Calculated properties

Crystal  Case  Functional  Remark  Common logarithm of the reaction probability per surface collision from the gas phase at 300 °C, layer blocking not included
H2O* → OH* + H* on Mo(110) precovered with 10.7 O/nm²  lateral cell area: 1.12 nm²  harmonic transition-state theory on rev-vdW-DF2  this method missed its lab check on clean surfaces' barriers; the layer has a lower arrangement that the search missed; counts from the reactant's rearranged layer; any barrier to entering the layer is left out  -2.4